Computed values

Compound, Space group, System, Method, Result
wurtzite AlN, -, "Zn_Al–O_N complex, charge +1, spin 1/2, about Cs symmetry, nucleus: Al with 4 N at 1.87 to 1.91 Å, 1.91 Å from the atom with the most spin, mean of 2 alike", DFT-HSE06, aluminum-27 nuclear quadrupole coupling eQV_zz/h 4.61 MHz; quadrupole asymmetry parameter 0.49; site spin magnetisation (Voronoi-cell integration) -0.004 electrons; local s-channel spin population (PAW-sphere projection) -0.002 electrons; p contribution to the site's PAW-sphere spin magnetisation -0.004 electrons; atomic d spin population ρd (PAW sphere) 0.003 electrons
alpha-Al2O3, R-3c, "Sc on Al's site, charge -1, spin 1/2, about C1 symmetry, nucleus: Al with 6 O at 1.84 to 2.00 Å, 2.84 Å from the atom with the most spin, mean of 2 alike", PBEsol on HSE06 geometries, aluminum-27 nuclear quadrupole coupling eQV_zz/h 2.12 MHz; site spin magnetisation (Voronoi-cell integration) 0.005 electrons